ScAl in Pm3̄m, no. 221, sulfur diffusing interstitially | r2SCAN+rVV10 on rescaled r2SCAN geometries (remark: not checked against measurements; the whole cell distorts at a saddle, so it may depend much on the cell's size) | migration barrier for diffusion in three dimensions (without zero-point energy): 1.12 eV | migration barrier for diffusion in three dimensions (with zero-point energy from r2SCAN): 1.10 eV